DFT results

Compound, Space group, Case, measured, Functional, Remark, Ionization potential [eV]
InSb, -, "(110)-oriented slab, approximately 9 Å thick", -, PBE, -, 4.58
AlN (110), "Fm-3m, No. 225", 7.2 Å thick film, "AlN (P63mc): ionisation energy = 9.5 eV (air-exposed epitaxial film, unchanged after sputter and anneal, synchrotron ARUPS)", PBE, -, 4.41
CdSiCl6, "R3, No. 146", "2D form, thickness 1 layer", -, rev-vdW-DF2, -, 7.70
Bi2Sb2SeTe5, Pm, "sheet, 1 layer", -, PBE+D3(BJ), doubtful, 5.28
LiF (001), "Fm-3m, No. 225", 5.9 Å thick film, "LiF (Fm-3m): ionisation energy = 12.3 eV (approximate; called work function, vacuum level to valence band top)", PBE, -, 7.63
YSc5N6 (010), "Cmmm, No. 65", 6.8 Å thick film, -, PBEsol, -, 3.79
Si3GeSn2, P3m1, "(11-20) surface, 8.2 Å film, hydrogen-capped", -, WC, -, 4.39
GeBrI, P3m1, "sheet, 3 layers", -, LDA+SOC, doubtful, 5.28
ordered CdS0.6Te0.4 (100), "I-4m2, No. 119", 8.8 Å thick film, -, PBE+D4, -, 5.28
KNa2SbS4 (001), "I-42m, No. 121", 11.7 Å thick film, -, HSE06@PBE, -, 6.86
NaMgF3, Pnma, "(001) surface, 8.0 Å film", -, rev-vdW-DF2, -, 8.14
diamond-cubic Ge (001), -, H-capped slab of thickness 5.7 Å, -, PBE0@PBE, -, 5.83
CdHgSSe (11-20), "P3m1, No. 156", 4.2 Å thick film, -, LDA, -, 5.88
theta-Al2O3, C2/m, "(100) surface, 5.8 Å film", -, HSE06@PBE, -, 8.38
InP, -, "(110) film, about 8 Å thick, with Sb for the outermost P", -, PBE, -, 4.08
GaCl2 (001), "Pnna, No. 52", 14.2 Å thick film, -, PBEsol, -, 7.00
Hf2P2S (10-11), "P-3m1, No. 164", 6.2 Å thick film, -, HSE06@PBE, -, 3.92
Zn3GeO4 (11-20), "R3m, No. 160", 8.5 Å thick film, -, PBEsol+D3(BJ), -, 5.48
rock-salt AgCl, Fm-3m, "(001) surface, 11.2 Å film", AgCl (Fm-3m): ionisation energy = 6 eV (photoemission threshold), RPBE, -, 5.49
BaMg2N2, -, "(110)-oriented slab, ~11 Å thick, indexed on the ordered crystal's axes, outermost Ba replaced by Ca", -, r2SCAN, -, 3.38
chalcopyrite CuGaSe2, I-42d, "(110) surface, 4.0 Å film", -, r2SCAN+D3(BJ), -, 5.72
CdCl2, "R-3m, No. 166", "2D form, thickness 1 layer", -, PBEsol+D3, -, 7.92
MgTe, -, "(10-10) film, about 7 Å thick, with S for the outermost Te", -, PBE+D3(BJ), -, 5.65
B2NP, R3m, "(11-20) surface, 5.8 Å film", -, HSE06, -, 5.92